Calculated properties

Mg4In2O6(O2) (space group P1) | r²SCAN | density: 5.01 g/cm3 | formation energy with respect to competing phases: 123 meV per atom | cohesive energy: 4.69 eV per atom
VBa2P4 (space group I-42d, No. 122) | r²SCAN | density: 3.92 g/cm3 | formation energy with respect to competing phases: 180 meV per atom | cohesive energy: 4.07 eV per atom
BiYSr2O6 (space group Pn-3, No. 201) | r²SCAN | calculated band-gap energy: 2.91 eV
GeSb4Te4 (space group P-3m1, No. 164), start: HSE06 | G0W0 from HSE06 with spin-orbit coupling | G0W0 class margin: 0.43 eV | signed inversion gap at the G0W0 level (negative when bands are inverted): -0.55 eV